Q: What does HSE give for a regular C-C bond with added H and OH near the interface of SiO2 on the polar faces of 4H-SiC (model 4) (1.1 Å into the 4H-SiC from interface 1, the Si face, (0001), of 4H-SiC against SiO2) (remark: one site in one model; a lower structure may be missing; not checked against measurements)?
A: The passivation reaction energy (negative if exothermic) exchanging atoms with H2 molecules and O2 molecules (Fermi level at mid-gap of 4H-SiC) is -0.33 eV and the passivation reaction energy (negative if exothermic) from H2O (Fermi level at mid-gap of 4H-SiC) is 2.29 eV.